Calculated properties

We ran DFT-HSE06 on Cr migration by the interstitial mechanism in anatase TiO2 (I41/amd) (path: the lowest for long-range travel, charge +3) (remark: a rival form or path lies close; the supercell may bias an open shell's anisotropy; not checked against measurements) and found that its minimum eigenvalue of ΔPij = Pij(saddle) − ⟨Pij(ground state)⟩, averaged over orientations, P being the elastic dipole tensor (positive for expansion) is -9.3 eV, its second-largest eigenvalue of the migration dipole tensor P_sad − ⟨Pgs⟩, ground state averaged over its orientations, positive sign for dilation is -1.9 eV and its largest eigenvalue of ΔPij = Pij(saddle) − ⟨Pij(ground state)⟩ averaged over orientations (positive for lattice expansion) is 4.8 eV.

We ran DFT-r2SCAN on Pd(i) diffusion in alpha-quartz GeO2 (path: the lowest for long-range travel along one line, charge +2) (remark: a rival form or path lies close; not checked against measurements) and found that its minimum eigenvalue of ΔPij = Pij(saddle) − ⟨Pij(ground state)⟩, averaged over orientations, P being the elastic dipole tensor (positive for expansion) is 0.6 eV, its second-largest eigenvalue of the migration dipole tensor P_sad − ⟨Pgs⟩, ground state averaged over its orientations, positive sign for dilation is 1.2 eV and its largest eigenvalue of ΔPij = Pij(saddle) − ⟨Pij(ground state)⟩ averaged over orientations (positive for lattice expansion) is 6.0 eV.